Crystal	System	Functional	Remark	SAM thickness (uncoated surface's top atom to molecules' top atom, H atoms excluded) [Å]
clean iridium (111) surface	ordered monolayer of the carboxylic acid C13H26O2 (R-COOH → RCOO* + ½ H2, R = dodecyl), 1-molecule cell, 3.93 molecules/nm²	rev-vdW-DF2	this kind of calculation missed its lab check	13.1
clean tantalum (110) surface	ordered monolayer of the phosphonic acid C10H6F17O3P (R-PO(OH)2 → RPO3* + H2, R = 1H,1H,2H,2H-perfluorodecyl), 2-molecule cell, 3.72 molecules/nm²	rev-vdW-DF2	this kind of calculation missed its lab check	16.0
bare β-Ga2O3(010)	ordered monolayer of the alcohol C12H26O (R-OH → RO* + H*, R = dodecyl, H* on a surface anion), 2.91 molecules per nm², 2 per cell	rev-vdW-DF2	this kind of calculation missed its lab check	9.7
adsorbate-free rutile-type SnO2(110)	ordered monolayer of the thiol C6HF5S (R-SH → RS* + H*, R = pentafluorophenyl, H* on a surface anion), 1-molecule cell, 2.33 molecules/nm²	rev-vdW-DF2	this kind of calculation missed its lab check; sensitive to the slab's thickness	4.4
unmodified GaN (10-10) surface	ordered monolayer of the alcohol C10H5F17O (R-OH → RO* + H*, R = 1H,1H,2H,2H-perfluorodecyl, H* on a surface anion), 1-molecule cell, 2.03 molecules/nm²	rev-vdW-DF2	this kind of calculation missed its lab check	8.9
clean ruthenium (0001) surface	ordered monolayer of the carboxylic acid C7HF5O2 (R-COOH → RCOO* + ½ H2, R = pentafluorophenyl), 2-molecule cell, 3.17 molecules/nm²	rev-vdW-DF2	this kind of calculation missed its lab check	8.3
H-passivated Ge(111) surface with one H per top-layer Ge	ordered monolayer of the alkene C12H7F17 (Ge-H* + R-CH=CH2 → Ge-CH2CH2R*, R = 1H,1H,2H,2H-perfluorodecyl), 1-molecule cell, 2.41 molecules/nm²	rev-vdW-DF2	this kind of calculation missed its lab check	11.9
bare WC(0001), ending in W	ordered monolayer of the thiol C10H5F17S (R-SH → RS* + ½ H2, R = 1H,1H,2H,2H-perfluorodecyl), 1-molecule cell, 3.42 molecules/nm²	rev-vdW-DF2	this kind of calculation missed its lab check	13.5
pristine anatase TiO2(101)	ordered monolayer of the carboxylic acid C13H23F3O2 (R-COOH → RCOO* + H*, R = 12,12,12-trifluorododecyl, H* on a surface anion), 1-molecule cell, 2.58 molecules/nm²	rev-vdW-DF2	this kind of calculation missed its lab check	10.2
bare Ag(111)	ordered monolayer of the carboxylic acid C3H6O2 (R-COOH → RCOO* + ½ H2, R = ethyl), 4.63 molecules per nm², 1 per cell	rev-vdW-DF2	this kind of calculation missed its lab check	4.2
clean tungsten (110) surface	ordered monolayer of the carboxylic acid C12H22O2 (R-COOH → RCOO* + ½ H2, R = undec-10-enyl), 1-molecule cell, 4.72 molecules/nm²	rev-vdW-DF2	this kind of calculation missed its lab check; a carboxylate has bent over, and binds through its carbon too	13.3
clean gold (111) surface	ordered monolayer of the carboxylic acid C12H25NO2 (R-COOH → RCOO* + ½ H2, R = 11-aminoundecyl), 1-molecule cell, 4.58 molecules/nm²	rev-vdW-DF2	this kind of calculation missed its lab check; without the herringbone reconstruction	14.9
clean nickel (111) surface	ordered monolayer of the carboxylic acid C3H6O2 (R-COOH → RCOO* + ½ H2, R = ethyl), 1-molecule cell, 3.85 molecules/nm²	rev-vdW-DF2	this kind of calculation missed its lab check	4.3
unmodified AlN (10-10) surface	ordered monolayer of the phosphonic acid C11H26NO3P (R-PO(OH)2 → RPO3H* + H*, R = 11-aminoundecyl, H* on a surface anion), 2-molecule cell, 2.59 molecules/nm²	rev-vdW-DF2	this kind of calculation missed its lab check; protons moved, so the layer isn't quite the equation's product	9.6
unmodified TiC (100) surface	ordered monolayer of the carboxylic acid C5H10O2 (R-COOH → RCOO* + ½ H2, R = butyl), 1-molecule cell, 5.36 molecules/nm²	rev-vdW-DF2	this kind of calculation missed its lab check	7.2
bare Al(111)	ordered monolayer of the carboxylic acid C12H22O2 (R-COOH → RCOO* + ½ H2, R = undec-10-enyl), 4.15 molecules per nm², 2 per cell	rev-vdW-DF2	this kind of calculation missed its lab check	12.9
pristine α-Al2O3(1-102)	ordered monolayer of the amine C12H27N (R-NH2 → RNH2*, R = dodecyl), 2-molecule cell, 2.74 molecules/nm²	rev-vdW-DF2	this kind of calculation missed its lab check	8.7
clean monoclinic HfO2(001)	ordered monolayer of the sulfonic acid C6H6O3S (R-SO3H → RSO3* + H*, R = phenyl, H* on a surface anion), 2-molecule cell, 3.79 molecules/nm²	rev-vdW-DF2	this kind of calculation missed its lab check	5.0